DFT results

optB88-vdW run on (010)-oriented Ge5SSe2Te2 surface (Cm), 6.0 Å thick film (remark: doubtful: the cell's symmetry or starting geometry may have kept it from a lower structure) finished: electron affinity = 4.43 eV
r²SCAN+D3(BJ)-ATM run on (11-20)-oriented ordered Mg0.5Zn0.5O surface (R-3m), 4.5 Å thick film finished: electron affinity = 4.05 eV